Simulation summary

formula  symmetry  case  method  computed band gap [eV]
orthorhombic FeCo5Al6  No. 65  (0 1 0)-oriented surface, t_film = 6.0 Å  PBEsol  0.00
orthorhombic ordered Cd0.8Zn0.2S0.8Te0.2  No. 44  -  LDA  0.20